First-principles data

r2SCAN+rVV10 predicts that In4As2Se3 (Imm2) has a V/N of 29.1 Å3/atom.
HSE06 predicts that defect chalcopyrite ZnGa2Se4 has a V/N of 24.5 Å3/atom.
r2SCAN+rVV10 predicts that Hf6O12(O2) (P-1) has a V/N of 12.0 Å3/atom.
r2SCAN+DMFT at 600 K, paramagnetic gives GaTi8N4 (I4/m) a DMFT mass enhancement 1/Z of 1.20, a DMFT Sommerfeld coefficient C_el/T per formula unit of 19.0 mJ/(mol K²), a largest single-axis instantaneous local moment from dynamical mean-field theory of 1.54 μ_B, a largest long-time local moment (z component, paramagnetic DMFT) of 0.10 μ_B and a gap in the paramagnetic DMFT spectral function of 0.0 eV.
r²SCAN predicts that Zn2ZrO4 (Pnnm) has a ΔE_f of -2.47 eV per atom.
r²SCAN gives CuBe2GaS4 (I-4) a theoretical VBM–CBM gap of 2.48 eV.
r2SCAN+rVV10 predicts that PtGa2SiS6 (C2/c) has a V/N of 22.2 Å3/atom.
r2SCAN+U+rVV10 gives Mn2SnSiO6 (I41/acd) a ΔE_f of -2.32 eV per atom.
r²SCAN predicts that Y4Ge (I4/mmm) has a V/N of 33.3 Å3/atom.
r2SCAN+U predicts that Ba2ZrMoO6 (I4/mmm) has a shear elastic modulus of 89 GPa and a modulus of elasticity in tension of 226 GPa.
r²SCAN predicts that Li2PtCu (F-43m) has a V/N of 13.0 Å3/atom.
r2SCAN with spin-orbit coupling in second variation predicts that Fe6C (C2/m) has an orbital magnetic moment of the most magnetic atom (r2SCAN) of 0.044 μ_B.